{"formula": "ZrAuGa", "sg": "P-6m2", "xc": "r2SCAN", "energy below which phonons contribute half of the electrical resistivity at 77 K [meV]": 12}
{"formula": "chalcopyrite In0.5Ga0.5P", "xc": "r2SCAN", "In RMS displacement per axis at 298 K [Å]": 0.093, "Ga RMS displacement per axis at 298 K [Å]": 0.088, "P RMS displacement per axis at 298 K [Å]": 0.085}
{"formula": "Ga2CuAsSe2", "sg": "I-4m2", "case": "T = 600 K", "xc": "r2SCAN", "median mean free path of heat carriers [nm]": 55, "median phonon group velocity (heat-carrying modes) [km/s]": 2.3, "median heat-carrier lifetime [ps]": 19}
{"formula": "neodymium phosphate", "sg": "P6222", "xc": "r2SCAN", "remark": "signs depend on the cell's orientation", "piezo coefficient d14 [pC/N]": -0.7}
{"formula": "BaMg2P2", "sg": "P-3m1", "case": "at 600 K", "xc": "r2SCAN+rVV10", "κL along a in a single 100 nm grain [W/m-K]": 2.7, "lattice thermal conductivity along the b axis within a single 100 nm grain [W/m-K]": 2.7, "intragrain lattice thermal conductivity along c for a grain size of 100 nm [W/m-K]": 1.5}
{"formula": "Mg3Hf2TiN6", "sg": "C2/m", "xc": "HSE06+SOC", "intrinsic charge-carrier density (ni, 900 K) [per cm³]": 2.3e+15}
{"formula": "Cr3BO6", "sg": "Pnma", "xc": "r2SCAN+U", "magnetic moment per atom [μ_B/atom]": 0.00}
{"formula": "RuSmAsO", "sg": "P4/nmm", "xc": "r2SCAN", "average vibrational frequency of the samarium atoms [cm-1]": 128, "average vibrational frequency of the ruthenium atoms [cm-1]": 183, "average vibrational frequency of the arsenic atoms [cm-1]": 204, "average vibrational frequency of the oxygen atoms [cm-1]": 406}